DFT results

compound & space group & method & n$_{⊥c}$ (λ = 589 nm) & n$_c$(589 nm) \\
\hline
Cs$_4$La$_3$PuS$_8$ & R-3m, rhombohedral & r²SCAN+rVV10 shifted to the HSE06 gap & 2.19 & 2.08 \\